DFT results

## InGaZnO4 in the amorphous state, O atom (bonded to 3 In and 1 Zn; to 2 In and 1 Zn without the defect; 3.29 Å from the defect) at an O vacancy holding one H (charge -1; as H on metal; the missing O was bonded to 2 In and 1 Zn; nearest metals In at 1.9 Å, Zn at 2.2 Å, In at 2.2 Å, Ga at 3.3 Å and Ga at 3.6 Å)
DFT-r2SCAN results
remark: not checked against measurements; a learned potential made the glass; it may ionize in a larger cell; metals trap two of the electrons, and in HSE06 such forms are almost never as stable as charge +1; includes a lasting rearrangement of the glass; without the cell's charged background, about 0.2 eV higher per unit of positive charge; with the core hole its sign may differ
O 1s binding energy shift without final-state effects, relative to the O average in the defect-free film: 0.06 eV
O 1s BE shift (initial state only, same atom, defective minus pristine): 0.32 eV